DFT results

a-In-Ga-O (cation ratio In:Ga = 1:5), O atom (bonded to 1 In and 2 Ga; to 1 In and 1 Ga without the defect; 3.47 Å from the defect) at interstitial H (charge -1; as H on metal; nearest metals Ga at 1.7 Å, Ga at 1.8 Å, Ga at 2.7 Å, Ga at 3.2 Å and Ga at 3.2 Å) by r2SCAN meta-GGA (remark: such values missed their lab check; a learned potential made the glass; usually not the lowest form at this charge) → ¹⁷O quadrupolar coupling constant C_Q 5.61 MHz, asymmetry parameter of the nuclear quadrupole interaction 0.38
a-Ga-Zn-O (cation ratio Ga:Zn = 5:1), O atom (bonded to 3 Ga; 2.86 Å from the defect) at interstitial H (charge -1; as H on metal; nearest metals Zn at 1.6 Å, Ga at 1.7 Å, Ga at 3.0 Å, Ga at 3.1 Å and Ga at 3.6 Å) by HSE06 on r²SCAN geometries (remark: such values missed their lab check; a learned potential made the glass; usually not the lowest form at this charge) → ¹⁷O quadrupolar coupling constant C_Q 5.68 MHz
non-crystalline In–Ga–Zn oxide with [In]:[Ga]:[Zn] = 5:1:6, O atom (bonded to 1 In and 3 Zn; 2.93 Å from the defect) at an O vacancy with one H 2.7 Å away (charge -1; as H on metal; the missing O was bonded to 1 In, 1 Ga and 1 Zn; the metals nearest to the vacant site are Ga at 1.6 Å, Zn at 1.7 Å, In at 2.3 Å, Zn at 3.2 Å and Zn at 3.7 Å) by HSE06 on r²SCAN geometries (remark: such values missed their lab check; a learned potential made the glass; it may ionize in a larger cell; metals trap two of the electrons, and in HSE06 such forms are almost never as stable as charge +1) → ¹⁷O quadrupolar coupling constant C_Q 1.37 MHz
a-In-Ga-O (cation ratio In:Ga = 1:2), O atom (bonded to 2 In and 2 Ga at 1.94 to 2.23 Å), melt-quench model no. 4, without defects by HSE06 on r²SCAN geometries (remark: such values missed their lab check; a learned potential made the glass) → ¹⁷O quadrupolar coupling constant C_Q -2.96 MHz